SevenNet-l3i5 (machine-learned potential) predicts that CoNiO2 in No. 10 (under biaxial strain of +2.4% in the (001) plane) (remark: doubtful: it relaxed to a cell whose proportions differ from the given one's by over 8%) has a volume of 9.9 Å³/atom.